First-principles data

HSE06 hybrid DFT predicts that a P<sub>C</sub> center in Nb<sub>2</sub>CN in P6<sub>3</sub>/mmc (1/8 substitution) (remark: doubtful: it includes the strain energy of another functional's geometry) has an energy of substitution of 0.22 eV.
DFT-LDA predicts that the (11-20) surface of CsLuTe<sub>2</sub> (cesium lutetium telluride) in R-3m (8.8 Å thick layer) has an E<sub>vac</sub> − E<sub>VBM</sub> of 4.41 eV.
PET-OMat-S+D3(BJ) (machine-learned potential) predicts that Zn substituting for Ti in half-Heusler TiPtGe in F-43m (1 in 8) has an energy of substitution of 2.24 eV.
r²SCAN+rVV10 predicts that a Nb<sub>La</sub> (q = 0) center in Ba<sub>2</sub>LaNbO<sub>6</sub> (barium lanthanum niobium oxide) in P2<sub>1</sub>/c (pure-element reservoirs, 40-atom supercell) (remark: doubtful: it includes the strain energy of another functional's geometry) has a formation enthalpy of 3.21 eV.
DFT-LDA predicts that the (100) surface of KNa<sub>2</sub>P (potassium sodium phosphide) in Pmmn (14.7 Å thick layer) has a CBM depth below vacuum of 3.24 eV.
r2SCAN meta-GGA gives the (0001) surface of Cu-Al compound Cu<sub>6</sub>Al in R-3m (14.3 Å thick layer) (remark: doubtful) an E<sub>vac</sub> − E<sub>F</sub> of 4.85 eV.
HSE06 hybrid DFT predicts that a neutral F interstitial in Cd3HgZn4S8 in Pm (32-atom cell) has a calculated widest gap in the density of states around E<sub>F</sub> of 2.193 eV and a calculated energy gap between occupied and unoccupied states of 0.000 eV.
BLYP gives Bi substituting for Se in Hg2Zn2S3Se in Cm (1 in 4) (remark: doubtful: it includes the strain energy of another functional's geometry) an energy of substitution of 2.43 eV.
HSE06 hybrid DFT predicts that a thin (10-11)-oriented layer of Ir-Sn compound Ir<sub>3</sub>Sn<sub>4</sub> (t ≈ 7 Å, outermost Sn atoms replaced with Si) (remark: doubtful) has a DOS within ~0.2 eV of E<sub>F</sub> of 0.213 states/eV per atom.
HISS+SOC predicts that the (11-20) surface of RbZnP (rubidium zinc phosphide) in P-6m2 (12.2 Å thick layer) (remark: doubtful: it includes the strain energy of another functional's geometry) has a γ<sub>surf</sub> of 0.46 J/m².
PET-OMat-S (machine-learned potential) gives a Ge<sub>In</sub> center in Ba-Au-Zn-In compound BaAuZnIn in R3m (1/8 substitution) an energy of substitution of 0.11 eV.
r²SCAN+D3(BJ) gives the (10-10) surface of YSeF in P6<sub>3</sub>/mmc (3.5 Å thick layer) a CBM depth below vacuum of 3.35 eV.